TlY₂Pa₃O₁₂ [P-3m1, no. 164], neutral vacant O site (Va_O), oxygen-rich environment by r2SCAN → formation energy E_f 1.7 eV
Fe₂MnAl [I4/mmm, no. 139] by r2SCAN → E_form -0.1 eV atom⁻¹
Zn₃MoN₄ [Pmn2₁, no. 31] by r2SCAN → electronic part of the relative permittivity at the r²SCAN level 6.89
InZrTe [P4/nmm] by r2SCAN+rVV10 → E_form -0.7 eV atom⁻¹
Na₇Ba₈AgTe₈F₈ [P-42m, no. 111] by r2SCAN+rVV10 → mean atomic volume 27 A^3/atom
lanthanum(III) molybdate [P-42₁m, no. 113], Tc incorporated on the Mo sublattice (Tc_Mo) by the study of a defect in HSE06 (with r2SCAN's lattice and size correction) → EC − ED of the dopant (HSE06) 1.76 eV, defect acceptor ionization energy EA − EV calculated with HSE06 4.39 eV, deepest defect transition level measured from the nearer of the VBM and CBM (HSE06) 1.76 eV
Ca₂CuAl₂Si₃ [P3m1, no. 156] by r2SCAN → E_form -0.4 eV atom⁻¹
Sc₆Ta₂C₇ [C2/m, no. 12] by r2SCAN → G 122 GPa, modulus of elasticity 297 GPa
Hf₂Hg [P6₃/mmc, no. 194] by r2SCAN → bulk elastic modulus 103 GPa
YAP (yttrium orthoaluminate) by r2SCAN → density ρ 5.35 g/cm3, formation energy ΔEcp relative to the most competing phases -2 meV/atom, E_coh 6.89 eV atom⁻¹; vs experiment: density = 5.37 g/cm³ (perovskite, single crystal)
BaSc₂Se₄(100) surface [Pnma, no. 62] by r2SCAN → γ_surf 0.5 J/m2
Y₂Be₂SiO₇ [P2₁, no. 4], site: Y1 by a calculation of Ce³⁺'s light (r2SCAN+U ΔSCF and a learned potential's force constants) → linewidth of each of the two Ce(III) emission sub-bands at 300 K 298 meV
Ni₂IrGa₃(10-10) surface [P-3m1, no. 164], non-spin-polarized by r2SCAN → γ_surf 1.2 J/m2
Hf₂TiGeO₈ [I-4, no. 82] by r2SCAN+rVV10 → electron effective mass for density of states calculations 5.63 mₑ, density of states effective mass of holes mdh 4.13 mₑ, smallest vertical gap to the next band up among states near the conduction band edge 0.61 eV, electron effective mass in the lightest direction 1.98 mₑ, magnitude of the exchange splitting of the conduction band edge 0.00 eV, vertical energy gap from the conduction band edge to the next band up 0.84 eV
spinel zinc rhodium oxide(211) surface by r2SCAN (remark: may be polar) → γ_surf 1.9 J/m2
K₂MgS₂ [Ibam, no. 72] by r2SCAN → magnetic moment per atom 0.0 μB per atom
Sr₂HgTiV₂O₁₀ [P-1, no. 2] by B3LYP → E_form -2.7 eV atom⁻¹
Ag₂₄BiO₄(PO₄)₇ [I23, no. 197] by HSEsol → E_form -1.1 eV atom⁻¹
La₁₂PtBi₆Se₅ [C2/m, no. 12] by r2SCAN+rVV10 (remark: the magnetic order is undecided) → maximum local moment m_max 0.10 Bohr magnetons, μ0M 0.03 T, absolute value of the spin polarization at EF 3 %
La₂MoO₆ [I4₁/acd, no. 142] by r2SCAN → bulk elastic modulus 104 GPa
Bi₈Te₃ [R-3m, no. 166] by r2SCAN+D4 → mean specific surface energy of the Wulff polyhedron 0.32 J/m2, Wulff area fraction of the main facet family 47 %, flatness of the equilibrium crystal habit 2.24, crystal elongation from the Wulff construction 1, equilibrium crystal shape (ECS) sphericity Ψ 0.80, E_form (5 nm NP) -0.016 eV atom⁻¹
HoAl₃ [P6₃/mmc, no. 194] by r2SCAN → E_form -0.5 eV atom⁻¹
Sm₂HfN₃ [Fddd, no. 70] by r2SCAN → mean atomic volume 14 A^3/atom
CaMg₂Zr₃N₆ [Fddd, no. 70] by r2SCAN → density ρ 5.14 g/cm3, formation energy ΔEcp relative to the most competing phases 44 meV/atom, E_coh 5.89 eV atom⁻¹